DFT results

| crystal | symmetry | system | theory | remark | result |
|---|---|---|---|---|---|
| InGa2PSb2 | P3m1, No. 156 | - | PBEsol | - | theoretical electronic gap between occupied and empty levels 0.000 eV |
| CdZn3Se3Te | P3m1, No. 156 | - | PET-OMat-S (machine-learned potential) | - | bulk modulus B0 46 GPa |
| LaAuAgGe2 | I-4m2, No. 119 | (100) facet, t_film = 4.4 Å | MS-B86bl | - | DOS near EF (about ±0.2 eV) 0.380 states/eV per atom |
| tausonite (strontium titanate) | - | substitutional Ir impurity at the Ti site (Ir_Ti), 1 out of 8 | HSE06 | - | theoretical electronic gap between occupied and empty levels 0.892 eV; cell spin magnetic moment 1 μB; max. atomic spin moment ms 0.670 μB |
| TiAgZnIn | P4mm, No. 99 | substitutional Cd impurity at the In site (Cd_In), 1 out of 8 | PBEsol | - | DOS near EF (about ±0.4 eV) 0.601 states/eV per atom |
| delafossite ScCuO2 | R-3m, No. 166 | substitutional Cd impurity at the Cu site (Cd_Cu), 1 out of 7 | PBEsol | doubtful | cell spin magnetic moment 0.476 μB; max. atomic spin moment ms 0.052 μB |
| MgSc5Zn4 | P4/mmm, No. 123 | (101) facet, t_film = 9.7 Å | r2SCAN+D3(BJ)-ATM | - | electron work function 3.66 eV |
| LiTlSe2 | I-42d, No. 122 | (110) facet, t_film = 6.3 Å | GLLB-SC | - | theoretical VBM–CBM gap 2.51 eV |
| YbMnSb2 | P4/nmm, No. 129 | neutral Mn-on-Sb antisite defect (Mn_Sb) (4-fold site), simulation box of 32 atoms | PBEsol | doubtful: the moment doesn't fit the electron count, so bands are partly filled on this k-mesh | cell spin magnetic moment 3.612 μB; max. atomic spin moment ms 3.348 μB |
| Mg3Y3Ir2Au | P-62m, No. 189 | (10-10) facet, t_film = 6.4 Å | optB88-vdW | doubtful: it includes the strain energy of another functional's geometry | surface energy σ 1.34 J/m^2 |
| FeCo7 | Fm-3m, No. 225 | substitutional Ru impurity at the Fe site (Ru_Fe), 1 out of 4 | PBEsol | - | DOS near EF (about ±0.4 eV) 1.218 states/eV per atom; spin polarisation of the electronic states near the Fermi level -39.68 %; max. atomic spin moment ms 2.510 μB |
| Cu3AsS4 | P-43m, No. 215 | substitutional Be impurity at the Cu site (Be_Cu), 1 out of 12 | r2SCAN | - | DOS near EF (about ±0.4 eV) 0.307 states/eV per atom |
| Co3NiPt4 | I4/mmm, No. 139 | - | PBEsol+DMFT | - | theoretical VBM–CBM gap 0.00 eV |
| ZrMoSe3Te | P3m1 | S substituting for Se (site 3 of 3), 1 in 12 | r2SCAN+rVV10 | - | DOS near EF (about ±0.4 eV) 0.374 states/eV per atom |
| TaMo4Se10 | P1, No. 1 | freestanding sheet, thickness 1 layer | rev-vdW-DF2 | - | theoretical VBM–CBM gap 0.00 eV |
| GaAlP2 | C2, No. 5 | neutral P-on-Ga antisite defect (P_Ga) (site 1 of 4), 32-atom cell, chemical potentials of the pure elements | HSE06 | doubtful: it includes the strain energy of another functional's geometry | defect formation energy 3.26 eV |